First-principles data

Compound, Case, Method, Remark, Result
F⁻ attack on SiH₂(OH)-H in water with cleavage of the Si–H bond, "associative attack at 1 molar etchant, with 3 more water molecules included explicitly", ωB97M-V/SMD//B3LYP-D4, this method missed its lab check, "Gibbs energy barrier at 25 °C (largest rise from the reactants or any minimum reached first) 85.5 kJ/mol; log10 of the Eyring rate per bond in s⁻¹ (25 °C, 1 mol/L of etchant) -2.2; log10 of the second-order Eyring rate constant per bond in L mol⁻¹ s⁻¹ (25 °C, dilute limit) -2.2"
zircon-type HfSiO₄, "Mo hopping between interstitial positions, path: the lowest for long-range travel along one line, charge +2", PBEsol, the supercell may bias an open shell's anisotropy; not checked against measurements, slope of the migration barrier with tensile biaxial strain in the (001) plane -121 meV/%; slope of the migration barrier with tensile strain under uniaxial stress along [100] (minimum over orientations) -71 meV/%; slope of the migration barrier with tensile strain under uniaxial stress along [100] (maximum over orientations) -44 meV/%
wurtzite GaN with Mg on 16.7% of the cation sites and Zr on 16.7% of the cation sites, "(0001) film at +2% biaxial strain, one quasi-random Ga32Mg8Zr8N48 cell, uniform polarization reversal through the layered hexagonal structure", LDA, not checked against measurements, "switching barrier 229.7 meV per formula unit; energy of the reversed state relative to the start, with the dopants left in place -1.3 meV per formula unit; spontaneous polarization (half the charge switched along c) 109.6 μC/cm²"
an extra Ca atom in amorphous SiOCN with 11% H, "charge 0, mean over cells", HSE06 on r2SCAN geometries, not checked against measurements; the glass is a bond-switching model, barrier to migrate 10 Å from its lowest site 2.12 eV
OH-terminated amorphous Ta₂O₅ (4.7 OH nm⁻²), "C atom (in C8H20N2OTa; bonded to N and 3 C) of the adsorbed product of the step O-Ta(NtBu)(NEt2)2* + H2O → O-Ta(NtBu)(NEt2)(OH)* + HNEt2 (earlier: Ta(NtBu)(NEt2)3 binds at O-H and loses NEt2 as HNEt2), coverage = 0.79/nm2", HSE06 ΔSCF on r2SCAN+rVV10 geometries, "not checked against measurements; one small patch, and a learned potential made the glass; the surface is metastable, as it has a lower form; the product may have lower forms", core-level C 1s binding-energy shift (relative to C bonded to N and 3 C in gaseous Ta(NtBu)(NEt2)3) -0.43 eV
"Si(OH)₃-Si(SiH₃)(GeH₃)₂/HF₂⁻ etch reaction (SiGe cluster model, Si-Si bond breaking, aqueous)", "associative attack at 1 molar etchant, with 3 more water molecules included explicitly", r2SCAN-D4/SMD//B3LYP-D4, this method missed its lab check; the change with temperature is unreliable, "log10 of the Eyring rate per bond in s⁻¹ (80 °C, 1 mol/L of etchant) 3.8"
dissociation of adsorbed HCOOH to adsorbed HCO and OH on the Mo(110) surface with CH₂CHCHCH₂ preadsorbed at a coverage of 1.8 nm⁻², A = 1.12 nm², harmonic transition-state theory on optB88-vdW//rev-vdW-DF2, the same calculation in rev-vdW-DF2 missed its lab check on clean surfaces' barriers; the layer has a lower arrangement that the search missed, "log10 of the forward rate constant in s⁻¹ (200 °C) 11.9; log10 of the forward rate constant in s⁻¹ (300 °C) 12.2; log10 of the forward rate constant in s⁻¹ (400 °C) 12.4; log10 of the backward rate constant in s⁻¹ (300 °C, per site at unit coverages) -1.6"
"O3 adsorbed on GaN(0001), with three F for every four top Ga atoms", "coverage 0.95 per nm², intact", RPBE-D3//r2SCAN+rVV10, "not checked against measurements; the gap nearly closes, so it's sensitive to the cell and method; the slab has an unscreened polarization field; a bond of the surface opens", adsorption energy (negative if bound) -0.37 eV